Calculated properties

LDA gives marcasite-type cobalt diselenide (010) (t_film = 8.6 Å) (remark: doubtful: it includes the strain energy of another functional's geometry) a surface energy γ of 0.79 J/m2.

HSE06 predicts that IrY3 (100) (Pnma) (t_film = 7.2 Å) (remark: doubtful: it includes the strain energy of another functional's geometry) has a surface energy γ of 1.25 J/m2.

r2SCAN gives BaIrP (001) (Cmce) (t_film = 7.7 Å) a surface energy γ of 1.34 J/m2.

r2SCAN predicts that Au2Pt7 (10-10) (P-31m) (t_film = 8.4 Å) has a surface energy γ of 1.77 J/m2.

BEEF-vdW predicts that AgMo6 (010) (Fmmm) (t_film = 11.0 Å) (remark: doubtful: it includes the strain energy of another functional's geometry) has a surface energy γ of 2.44 J/m2.

rev-vdW-DF2 gives MnTaTi2 (110) (P4/mmm) (t_film = 16.8 Å) (remark: doubtful: it includes the strain energy of another functional's geometry) a surface energy γ of 2.40 J/m2.

r2SCAN predicts that the (010) surface of Sc4GaN5 (Immm) (4.5 Å film) has a surface energy γ of 1.16 J/m2.

PBEsol predicts that Cu3SbTe4 (110) (Pmn2_1) (t_film = 11.1 Å) has a surface energy γ of 0.33 J/m2.

r2SCAN predicts that CoSc2Si2 (100) (P4/mbm) (t_film = 15.2 Å) has a surface energy γ of 1.84 J/m2.

optB88-vdW predicts that Bi2SiTi4 (101) (I4/mcm) (t_film = 4.4 Å) (remark: doubtful: it includes the strain energy of another functional's geometry) has a surface energy γ of 1.42 J/m2.

MACE-MPA-0 (machine-learned potential) predicts that the (100) surface of Ba3Au4 (Immm) (10.9 Å film) has a surface energy γ of 0.51 J/m2.

HSE06 predicts that the (10-10) surface of Hf2ZnC (P63/mmc) (14.0 Å film) (remark: doubtful: it includes the strain energy of another functional's geometry) has a surface energy γ of 2.21 J/m2.